Computed values

crystal & symmetry & method & remark & result \\
\hline
BaTiO & P2 & DFT (r2SCAN) & the magnetic order is undecided & largest atomic moment 0.18 μB; magnetisation 0.02 T; size of the spin polarisation at Fermi level 1 %; lead of parallel spins over the best other order -3 meV per magnetic atom \\
LuMoO$_{4}$ & C2/c & r²SCAN+U & - & net moment 0.0 μB/atom \\